Q: What does HSE06 ΔSCF on r2SCAN+rVV10 geometries give for an O atom (bonded to H and C, and to Hf of the surface; donating an H bond to O) of intact adsorbed MeOH on bare, unpassivated (-111) surface of the monoclinic polymorph of HfO2 (surface coverage 0.76 nm⁻²) (remark: not checked against measurements)?
A: The O 1s CLS (ref. O bonded to H and C in MeOH gas) is -1.22 eV.

Task: estimate the LAK on r2SCAN geometries result for an In atom (bonded to 6 O; to 5 O without the defect; 3.59 Å from the defect) at interstitial H (charge -1; as H on metal; nearest metals In at 1.8 Å, Zn at 2.0 Å, Ga at 2.9 Å, Ga at 3.0 Å and Ga at 3.2 Å) in amorphous InGaZnO4 (a-InGaZnO4) (remark: such values missed their lab check, which had only other elements; a learned potential made the glass; usually not the lowest form at this charge; includes a lasting rearrangement of the glass).
Answer: ¹¹⁵In C_Q -283 MHz